DFT results

Within rev-vdW-DF2, a 6-layer stack of BN in Ab Bc Ab Bc Ca Bc stacking (stacking written from the bottom layer up, anion sites capitalized) (remark: not checked against measurements; this method probably binds layers somewhat too strongly) is found to have a per-interface interlayer cohesive energy of 21.42 meV Å⁻².
a 3-layer stack of MoSi2N4 in AbBcBbA CaAbAaC AcCbCcA stacking (stacking written from the bottom layer up, anion sites capitalized) was studied in rev-vdW-DF2 (remark: not checked against measurements; this method probably binds layers somewhat too strongly), where its per-interface interlayer cohesive energy equals 24.17 meV Å⁻².
ML GaS atop polar ML CuGaP2Se6 (√3×√3/1×1 supercell, twist angle 30°, polar layer strained to match, its polarization pointing toward GaS, which is on its Cu side) was studied in optB86b-vdW (remark: not checked against measurements; the polarity is only the starting one, as the polar layer doesn't keep both; sensitive to the choice of valence shells), where its interlayer BE equals 20.43 meV Å⁻² and its perpendicular distance between facing atomic planes of neighbouring layers equals 3.180 Å.
Within rev-vdW-DF2, a monolayer of SnS2 sliding over an identically oriented ZrS2 monolayer from the AbC AbC to the AbC BcA arrangement (site order bottom to top, uppercase = anion, coherently strained layers) (remark: not checked against measurements; this method probably binds layers somewhat too strongly) is found to have an interlayer binding energy in AbC AbC stacking of 18.31 meV Å⁻², an energy barrier for sliding out of AbC AbC stacking of 25.45 meV per unit cell, a sliding barrier per area out of AbC AbC stacking of 2.185 meV Å⁻² and an interlayer slip barrier from AbC BcA stacking of 6.29 meV per unit cell.
Within rev-vdW-DF2, a bilayer of HfSSe (S-Hf-Se from the bottom) on GaSe sliding from AbbA BcA to AbbA CaB stacking (site order bottom to top, uppercase = anion, coherently strained layers) (remark: not checked against measurements; sensitive to the choice of valence shells) is found to have an interlayer binding energy (in AbbA BcA stacking) of 17.01 meV/Å², a barrier to slide out of AbbA BcA stacking of 20.09 meV per unit cell, a sliding barrier per area (out of AbbA BcA stacking) of 1.669 meV/Å², a sliding energy barrier from AbbA CaB stacking of 6.51 meV per unit cell and a peak interlayer shear stress (out of AbbA BcA stacking) of 331 MPa.
a bilayer of MoSSe (Se-Mo-S from the bottom) on MoSSe (S-Mo-Se from the bottom) sliding from AbA BcB to AbA CaC stacking (strain: +4% biaxial, stacking order: bottom → top, anions: uppercase) was studied in rev-vdW-DF2 (remark: not checked against measurements; sensitive to the choice of valence shells), where its interlayer BE equals 21.86 meV Å⁻², its interlayer sliding barrier equals 18.50 meV per unit cell, its sliding energy barrier per unit area equals 1.896 meV Å⁻² and its maximum interlayer shear stress equals 495 MPa.
Within optB86b-vdW, a bilayer of boron phosphide on WSSe (Se-W-S from the bottom) sliding from AbA Bc to AbA Ca stacking (site order bottom to top, uppercase = anion, coherently strained layers) (remark: not checked against measurements; sensitive to the choice of valence shells) is found to have an interlayer binding energy (in AbA Bc stacking) of 24.83 meV/Å².
a bilayer of GaSe-type GaInSe2 (Se-Ga-In-Se from the bottom) on ZrSe2 sliding from AbC AbbA to AbC BccB stacking (site order bottom to top, uppercase = anion, coherently strained layers) was studied in DFT (LDA) (remark: not checked against measurements; the LDA lacks long-range dispersion), where its interlayer binding energy (in AbC AbbA stacking) equals 12.51 meV/Å².
a stack of α-In2Se3-type In2S3 (fourfold side down), α-In2Se3-type In2S3 (fourfold side down) and α-In2Se3-type In2S3 (fourfold side up) (bottom to top) in AbBcA BaAcB AcBbA stacking (stacking written from the bottom layer up, anion sites capitalized) was studied in rev-vdW-DF2 (remark: not checked against measurements; rough, as the gap is nearly or fully closed; this method probably binds layers somewhat too strongly), where its per-interface interlayer cohesive energy equals 16.78 meV Å⁻².
a WS2 multilayer with 4 layers in AbA BaB AbA BaB registry (stacking written from the bottom layer up, anion sites capitalized) was studied in optB86b-vdW (remark: not checked against measurements; this method probably binds layers somewhat too strongly), where its per-interface interlayer cohesive energy equals 25.36 meV Å⁻².
Within optB86b-vdW, monolayer GaS on a polar monolayer of α-In2Se3-type Ga2Te3 (2×2 on √3×√3 cells, rotated by 30°, the polar layer strained to fit, the polar layer's dipole towards GaS, which lies on its fourfold side) (remark: not checked against measurements; sensitive to the choice of valence shells) is found to have an interlayer BE of 15.56 meV Å⁻² and a perpendicular distance between facing atomic planes of neighbouring layers of 3.580 Å.
Within optB86b-vdW, a 5-layer MoS2 stack with AbA CaC AcA BaB AbA stacking (stacking written from the bottom layer up, anion sites capitalized) (remark: not checked against measurements; this method probably binds layers somewhat too strongly) is found to have a per-interface interlayer cohesive energy of 25.28 meV Å⁻².
Within optB86b-vdW, a 5-layer stack of WSe2 in AbA BcB CaC AbA BcB stacking (sites lettered from the bottom, anions in capitals) (remark: not checked against measurements; sensitive to the choice of valence shells) is found to have a per-interface interlayer cohesive energy of 24.83 meV Å⁻².
Within rev-vdW-DF2, an antiparallel bilayer of Bi2Te3 sliding from AbCaB CbAcB to AbCaB AcBaC stacking (stacking written from the bottom layer up, anion sites capitalized) (remark: not checked against measurements; sensitive to the choice of valence shells) is found to have an interlayer BE of 20.45 meV Å⁻², an interlayer sliding barrier of 35.89 meV per unit cell, a sliding energy barrier per unit area of 2.162 meV Å⁻² and a maximum interlayer shear stress of 437 MPa.
Within rev-vdW-DF2, a bilayer of GaSe-type GaInS2 (S-In-Ga-S from the bottom) on GaSe sliding from AbbA BccB to AbbA CaaC stacking (site order bottom to top, uppercase = anion, coherently strained layers) (remark: not checked against measurements; sensitive to the choice of valence shells) is found to have an interlayer binding energy (in AbbA CaaC stacking) of 15.98 meV/Å², a sliding barrier (out of AbbA CaaC stacking) of 15.62 meV per unit cell, a sliding barrier per area (out of AbbA CaaC stacking) of 1.277 meV/Å², a sliding barrier (out of AbbA BccB stacking) of 13.90 meV per unit cell and a peak interlayer shear stress (out of AbbA CaaC stacking) of 291 MPa.
an antiparallel bilayer of GaSe-type AlSe on ZrS2 sliding from AbC AccA to AbC BaaB stacking (site order bottom to top, uppercase = anion, coherently strained layers) was studied in optB86b-vdW (remark: not checked against measurements; sensitive to the choice of valence shells), where its interlayer binding energy (in AbC AccA stacking) equals 20.65 meV/Å², its sliding barrier per unit cell out of AbC AccA stacking equals 20.35 meV per unit cell, its sliding barrier per area out of AbC AccA stacking equals 1.715 meV Å⁻², its sliding barrier height leaving AbC BaaB stacking equals 6.00 meV per unit cell and its peak interlayer shear stress out of AbC AccA stacking equals 341 MPa.